DFT results

amorphous InGaZnO₄, In atom (neighbours O at 2.07, 2.08, 2.08, 2.16 and 2.17 Å; nearest metal Ga at 3.05 Å; 2.6 Å from the defect) at an O vacancy holding one H (charge 0; as H on metal; the missing O was bonded to 3 In and 1 Zn; nearest metals Zn at 1.8 Å, In at 2.2 Å, In at 2.4 Å, In at 2.6 Å and Zn at 3.0 Å); HSE06 on r²SCAN geometries (remark: not checked against measurements; a learned potential made the glass; it may ionize in a larger cell; this method's Ga and In couplings were 30 to 70% too small in two measured radicals; the isotropic part lacks core polarization; this form is never the stable one in HSE06); Fermi contact term for ¹¹⁵In: 165 MHz; ¹¹⁵In hyperfine interaction along the principal axis of weakest coupling: 161 MHz; ¹¹⁵In hyperfine coupling tensor principal component (intermediate in magnitude): 161 MHz; ¹¹⁵In hyperfine interaction along the principal axis of strongest coupling: 172 MHz
amorphous In-Ga-Zn oxide (In:Ga:Zn = 1:2:1), In atom (neighbours O at 2.09, 2.12, 2.13, 2.16 and 2.34 Å; nearest metal Ga at 3.06 Å; 4.86 Å from the defect) at an O vacancy holding one H (charge 0; as H on metal; the missing O was bonded to 1 In, 1 Ga and 1 Zn; nearest metals Zn at 1.7 Å, Ga at 2.0 Å, In at 2.6 Å, Ga at 3.1 Å and Ga at 3.3 Å); HSE06 on r²SCAN geometries (remark: not checked against measurements; a learned potential made the glass; it may ionize in a larger cell; this method's Ga and In couplings were 30 to 70% too small in two measured radicals; the isotropic part lacks core polarization; this form is never the stable one in HSE06); Fermi contact term for ¹¹⁵In: 232 MHz; ¹¹⁵In hyperfine interaction along the principal axis of weakest coupling: 230 MHz; ¹¹⁵In hyperfine coupling tensor principal component (intermediate in magnitude): 231 MHz; ¹¹⁵In hyperfine interaction along the principal axis of strongest coupling: 235 MHz
amorphous In-Ga-Zn oxide (In:Ga:Zn = 10:1:1), In atom (neighbours O at 2.03, 2.07, 2.10 and 2.15 Å; nearest metal In at 3.21 Å; 2.39 Å from the defect) at an O vacancy holding one H (charge 0; as H on metal; the missing O was bonded to 2 In and 1 Ga; nearest metals In at 2.1 Å, Ga at 2.2 Å, In at 2.4 Å, Zn at 3.8 Å and In at 3.9 Å); DFT-r2SCAN (remark: not checked against measurements; a learned potential made the glass; it may ionize in a larger cell; this method's Ga and In couplings were 30 to 70% too small in two measured radicals; the isotropic part lacks core polarization; this form is never the stable one in HSE06); Fermi contact term for ¹¹⁵In: 221 MHz; ¹¹⁵In hyperfine interaction along the principal axis of weakest coupling: 204 MHz; ¹¹⁵In hyperfine coupling tensor principal component (intermediate in magnitude): 206 MHz; ¹¹⁵In hyperfine interaction along the principal axis of strongest coupling: 252 MHz
non-crystalline In-Zn oxide of metal composition In:Zn = 5:1, In atom (neighbours O at 2.06, 2.09, 2.13, 2.15 and 2.42 Å; nearest metal In at 3.15 Å; 2.48 Å from the defect) at an O vacancy with one H 3.6 Å away (charge 0; as H on metal; the missing O was bonded to 4 In; the metals nearest to the vacant site are In at 2.0 Å, In at 2.2 Å, In at 2.4 Å, In at 2.5 Å and In at 3.5 Å); LAK on r²SCAN geometries (remark: not checked against measurements; a learned potential made the glass; it may ionize in a larger cell; the isotropic part lacks core polarization; this form is never the stable one in HSE06); Fermi contact term for ¹¹⁵In: 143 MHz; ¹¹⁵In hyperfine interaction along the principal axis of weakest coupling: 140 MHz; ¹¹⁵In hyperfine coupling tensor principal component (intermediate in magnitude): 142 MHz; ¹¹⁵In hyperfine interaction along the principal axis of strongest coupling: 147 MHz
amorphous In-Zn oxide (In:Zn = 1:1), In atom (neighbours O at 2.08, 2.09, 2.12 and 2.35 Å; H at 1.91 Å; nearest metal Zn at 3.03 Å; 1.91 Å from the defect) at an O vacancy holding one H (charge 0; as H on metal; the missing O was bonded to 1 In and 2 Zn; nearest metals Zn at 1.6 Å, In at 2.1 Å, Zn at 2.3 Å, In at 2.9 Å and Zn at 3.4 Å); DFT-r2SCAN (remark: not checked against measurements; a learned potential made the glass; this method's Ga and In couplings were 30 to 70% too small in two measured radicals; the isotropic part lacks core polarization; this form is never the stable one in HSE06); Fermi contact term for ¹¹⁵In: 204 MHz; ¹¹⁵In hyperfine interaction along the principal axis of weakest coupling: 193 MHz; ¹¹⁵In hyperfine coupling tensor principal component (intermediate in magnitude): 194 MHz; ¹¹⁵In hyperfine interaction along the principal axis of strongest coupling: 224 MHz
non-crystalline In-Ga oxide of metal composition In:Ga = 1:2, In atom (neighbours O at 2.06, 2.13, 2.17, 2.22 and 2.24 Å; H at 2.27 Å; nearest metal Ga at 3.18 Å; 2.27 Å from the defect) at an O vacancy holding one H (charge 0; as H on metal; the missing O was bonded to 3 Ga; nearest metals Ga at 1.6 Å, Ga at 1.9 Å, Ga at 2.3 Å, In at 3.3 Å and In at 3.7 Å); DFT-r2SCAN (remark: not checked against measurements; a learned potential made the glass; it may ionize in a larger cell; this method's Ga and In couplings were 30 to 70% too small in two measured radicals; the isotropic part lacks core polarization; this form is never the stable one in HSE06); Fermi contact term for ¹¹⁵In: 211 MHz; ¹¹⁵In hyperfine interaction along the principal axis of weakest coupling: 200 MHz; ¹¹⁵In hyperfine coupling tensor principal component (intermediate in magnitude): 201 MHz; ¹¹⁵In hyperfine interaction along the principal axis of strongest coupling: 232 MHz
non-crystalline In-Ga oxide of metal composition In:Ga = 2:1, In atom (neighbours O at 2.07, 2.12, 2.15, 2.24 and 2.36 Å; nearest metal Ga at 2.97 Å; 2.45 Å from the defect) at an O vacancy holding one H (charge 0; as H on metal; the missing O was bonded to 2 In and 2 Ga; nearest metals In at 1.8 Å, Ga at 2.1 Å, In at 2.5 Å, Ga at 2.9 Å and In at 3.0 Å); LAK on r²SCAN geometries (remark: not checked against measurements; a learned potential made the glass; it may ionize in a larger cell; the isotropic part lacks core polarization; this form is never the stable one in HSE06); Fermi contact term for ¹¹⁵In: 1065 MHz; ¹¹⁵In hyperfine interaction along the principal axis of weakest coupling: 1004 MHz; ¹¹⁵In hyperfine coupling tensor principal component (intermediate in magnitude): 1006 MHz; ¹¹⁵In hyperfine interaction along the principal axis of strongest coupling: 1184 MHz